First-principles data

Calculations on NbSi (Fm-3m) with DFT-HSE06 yield a DOS near E_F (about ±0.2 eV) of 0.540 states/eV per atom and a Fermi-surface average of v_F of 6.762 10⁵ m/s.
Calculations on Hf2ZrTaSi2 (Fmm2) with DFT-PBEsol yield a DOS near E_F (about ±0.2 eV) of 0.412 states/eV per atom, a Voigt–Reuss–Hill shear modulus of 113.1 GPa, an aggregate Young's modulus Y (VRH) of 275.4 GPa, an orientationally averaged unscreened plasma frequency of 3.358 eV, a bulk resistivity × MFP, directional mean of 20.04 10⁻¹⁶ Ω m² and a polycrystalline Poisson's ratio ν (Hill average) of 0.218.
With mBEEF, we obtain for YIn3 (I4/mmm) a DOS near E_F (about ±0.2 eV) of 0.489 states/eV per atom and a Fermi-surface average of v_F of 8.026 10⁵ m/s.
Calculations on Sr2Fe3O5 (Cmmm) (fixed Sr2Cu3O5 cell) with r2SCAN+rVV10 yield a DOS near E_F (about ±0.2 eV) of 0.268 states/eV per atom, a DOS spin polarization near E_F of -38.37 % and a maximum site-projected spin moment of 3.321 Bohr magnetons.
With rev-vdW-DF2, we obtain for W4MoAl (P4/mmm) a DOS near E_F (about ±0.2 eV) of 1.065 states/eV per atom.
With WC, we obtain for W2Nb3C5 (P-6m2) a DOS near E_F (about ±0.2 eV) of 0.543 states/eV per atom.
Calculations on LaAg (Cmcm) with DFT-PBEsol yield a DOS near E_F (about ±0.2 eV) of 1.033 states/eV per atom, a Fermi-surface average of v_F of 2.677 10⁵ m/s, an orientationally averaged unscreened plasma frequency of 3.006 eV and a bulk resistivity × MFP, directional mean of 18.38 10⁻¹⁶ Ω m².
Calculations on Y3RuAl3Sn2 (P-62m) with rev-vdW-DF2 yield a DOS near E_F (about ±0.2 eV) of 0.396 states/eV per atom.
With DFT-HSE06, we obtain for HfTi3P2 (I4mm) a DOS near E_F (about ±0.2 eV) of 0.381 states/eV per atom, a Voigt–Reuss–Hill shear modulus of 89.30 GPa, an aggregate Young's modulus Y (VRH) of 227.5 GPa, an elastic modulus C11 of 247.3 GPa, an elastic modulus C12 of 142.3 GPa and an elastic modulus C13 of 97.52 GPa.
Calculations on Al8Ge (I4/mmm) with OFR2 yield a DOS near E_F (about ±0.2 eV) of 0.398 states/eV per atom.
With optB88-vdW, we obtain for β-NiAl (uniaxial [110] strain of +2%) a DOS near E_F (about ±0.2 eV) of 0.422 states/eV per atom, a Fermi-surface average of v_F of 6.987 10⁵ m/s, a strain energy E_s of 3.318 meV per atom and a uniaxial stress σ (positive in tension) of 4.058 GPa.
With DFT-PBEsol, we obtain for ScAsTe (P4/nmm) a DOS near E_F (about ±0.2 eV) of 0.346 states/eV per atom, a Voigt–Reuss–Hill shear modulus of 44.57 GPa, an aggregate Young's modulus Y (VRH) of 112.7 GPa, an elastic modulus C11 of 146.4 GPa, an elastic modulus C12 of 70.04 GPa and an elastic modulus C13 of 44.34 GPa.
With DFT-r2SCAN, we obtain for MnSi (Pm-3m) a DOS near E_F (about ±0.2 eV) of 0.905 states/eV per atom, a Fermi-surface average of v_F of 4.209 10⁵ m/s, a Voigt–Reuss–Hill shear modulus of 129.2 GPa, an aggregate Young's modulus Y (VRH) of 332.0 GPa, an elastic modulus C11 of 392.8 GPa and an elastic modulus C12 of 189.7 GPa.
With r2SCAN+rVV10, we obtain for ScHfNi (P4/nmm) (fixed YHfNi cell) a DOS near E_F (about ±0.2 eV) of 0.935 states/eV per atom.
Calculations on TaO (P4/nmm) with DFT-r2SCAN yield a DOS near E_F (about ±0.2 eV) of 0.624 states/eV per atom and a Fermi-surface average of v_F of 3.855 10⁵ m/s.
With DFT-PBEsol, we obtain for TiNbAlC (P-6m2) a DOS near E_F (about ±0.2 eV) of 0.351 states/eV per atom, a Voigt–Reuss–Hill shear modulus of 120.6 GPa, an aggregate Young's modulus Y (VRH) of 292.4 GPa, an elastic modulus C11 of 332.1 GPa, an elastic modulus C12 of 94.29 GPa and an elastic modulus C13 of 95.60 GPa.
Calculations on CrB (Cmcm) (+2.25% shear deformation between [001] and [010]) with SCAN yield a DOS near E_F (about ±0.2 eV) of 0.595 states/eV per atom, a Fermi-surface average of v_F of 3.622 10⁵ m/s, a strain energy E_s of 2.966 meV per atom and a shearing stress of 5.209 GPa.
Calculations on W2Ru3Al (P4/mmm) with DFT-r2SCAN yield a DOS near E_F (about ±0.2 eV) of 0.766 states/eV per atom, an orientationally averaged unscreened plasma frequency of 6.330 eV, an intraband plasma frequency ω_p (E ∥ ab) of 7.095 eV, a c-axis Drude plasma frequency of 4.418 eV, a bulk resistivity × MFP, directional mean of 7.126 10⁻¹⁶ Ω m² and a basal-plane ρλ of 5.746 10⁻¹⁶ Ω m².
Calculations on Ti3Cu (Pm-3n) with r2SCAN+rVV10 yield a DOS near E_F (about ±0.2 eV) of 1.132 states/eV per atom.
Calculations on TiCoSi (P-62m) (uniaxial [11-20] strain of +2.4%) with DFT-r2SCAN yield a DOS near E_F (about ±0.2 eV) of 0.701 states/eV per atom, a strain energy E_s of 6.036 meV per atom and a uniaxial stress σ (positive in tension) of 6.040 GPa.
Calculations on ScAlGe (I4/mmm) with DFT-PBEsol yield a DOS near E_F (about ±0.2 eV) of 0.405 states/eV per atom, a Voigt–Reuss–Hill shear modulus of 48.42 GPa, an aggregate Young's modulus Y (VRH) of 124.2 GPa, an elastic modulus C11 of 160.7 GPa, an elastic modulus C12 of 82.33 GPa and an elastic modulus C13 of 37.13 GPa.
Calculations on BaAu (R-3m) with DFT-r2SCAN (remark: doubtful) yield a DOS near E_F (about ±0.2 eV) of 0.571 states/eV per atom, a Fermi-surface average of v_F of 4.007 10⁵ m/s, an orientationally averaged unscreened plasma frequency of 2.824 eV and a c-axis Drude plasma frequency of 2.762 eV.
With DFT-PBEsol, we obtain for Al5GaSn (P4/mmm) a DOS near E_F (about ±0.2 eV) of 0.424 states/eV per atom.
Calculations on Nb4CN3 (P2/m) with HSE12 yield a DOS near E_F (about ±0.2 eV) of 0.253 states/eV per atom.